{"formula": "antimonselite (antimony selenide)", "case": "magnesium at an interstitial site", "xc": "r2SCAN+rVV10", "Mg–Se nearest-neighbour bond length for charge +2 [Å]": 2.52, "Mg–Se nearest-neighbour bond length for charge 0 [Å]": 2.48}